Computed values

methanol vapor adsorbed on unpassivated Ru(101̄0), coverage 1.09 × 10¹⁴ cm⁻², molecular state by RPBE -> shortest bond length between an O atom of the adsorbate and an Ru atom of the surface 2.33 Å